Simulation summary

a Σ11(332) GB in Cu with interstitial O (site 1) and substitutional S (compressed site) was studied in DFT-r2SCAN, where its average segregation energy per defect equals -0.5 eV and its excess volume equals 0.841 angstrom.
Within DFT-r2SCAN, a Σ = 13 (134) boundary in molybdenum with two atoms missing (one from the expanded site, one from the compressed site) is found to have an average segregation energy per defect of -2.72 eV, a γGB of 2.351 J/m2, an excess volume of 0.285 angstrom and a specific resistance γR of 0.747 fΩ m².
a Ru (10-13) grain boundary with C at interstitial site 1 and O at interstitial site 2 was studied in LDA (VASP, on a learned potential's structure, mesh ang: 32), where its average segregation energy per defect equals -0.87 eV.
a Σ7(123) grain boundary in Ir with substitutional Cl at the tight site was studied in r2SCAN (our DFT code, on a learned potential's structure, coarse mesh), where its average segregation energy per defect equals -1.88 eV and its γGB equals 0.41 J/m2.
Within DFT-r2SCAN, the O-decorated Ru (10-12) grain boundary (interstitial sites 1 and 3 occupied) is found to have an average segregation energy per defect of -1.97 eV, a γGB of -2.67 J/m2, an excess volume of 1.21 angstrom and a specific resistance γR of 0.988 fΩ m².
a (10-15) grain boundary in Ru with S in hole 1 was studied in LDA (Quantum ESPRESSO, on a learned potential's structure, mesh ang: 32), where its average segregation energy per defect equals -2.08 eV and its γGB equals 1.08 J/m2.
a (100) twist grain boundary (Σ = 5) in copper with a monovacancy on the large-volume site was studied in HSE06 (our DFT code, on a learned potential's structure, coarse mesh), where its average segregation energy per defect equals -0.846 eV and its γGB equals 0.944 J/m2.
Within HSE06 (our DFT code, on a learned potential's structure, coarse mesh), the second variant of the (10-12) grain boundary in ruthenium with carbon both occupying interstice 3 and substituting for the loosely packed host atom is found to have an average segregation energy per defect of -0.0500 eV and a γGB of 1.54 J/m2.
Within PET-MAD (a learned potential, grain ang: 20, relaxed ang: 14), a Σ5(210) boundary in copper modeled in a 2-fold cell with an interstitial carbon impurity at site 2 is found to have an average segregation energy per defect of -0.65 eV, a γGB of 0.62 J/m2 and an excess volume of 0.535 angstrom.
Within PET-MAD (a learned potential), a Σ11(332) grain boundary in copper with sulfur occupying interstitial position 1 is found to have an average segregation energy per defect of 0.15 eV and an excess volume of 0.657 angstrom.
Ir Σ11(113) GB + Si_Ir at the loose site was studied in LDA (VASP, on a learned potential's structure, mesh ang: 32), where its average segregation energy per defect equals -0.25 eV and its γGB equals 0.3 J/m2.
a Σ5(210) boundary in copper modeled in a 2-fold cell with an interstitial oxygen impurity at site 2 was studied in r2SCAN (our DFT code, on a learned potential's structure, coarse mesh), where its average segregation energy per defect equals -1.13 eV and its γGB equals 0.36 J/m2.
Within LDA (VASP, on a learned potential's structure, mesh ang: 32), a Σ11(113) grain boundary in iridium with hydrogen occupying interstitial position 1 is found to have an average segregation energy per defect of -0.43 eV and a γGB of 0.0700 J/m2.
a Σ3 (110) twist boundary in molybdenum with interstitial oxygen at position 1 was studied in r2SCAN (our DFT code, on a learned potential's structure, cutoff ev: 650, mesh ang: 32), where its average segregation energy per defect equals -1.54 eV.
the S-decorated Σ9(221) GB of Mo (interstitial position 2) was studied in r2SCAN (our DFT code, on a learned potential's structure, mesh ang: 32), where its average segregation energy per defect equals -2.88 eV.
Within DFT-r2SCAN, a Σ19(331) Rh grain boundary with S at interstitial site 1 and N at the loose substitutional site is found to have an average segregation energy per defect of -0.97 eV, a γGB of -0.72 J/m2, an excess volume of 1.60 angstrom and a specific resistance γR of 0.689 fΩ m².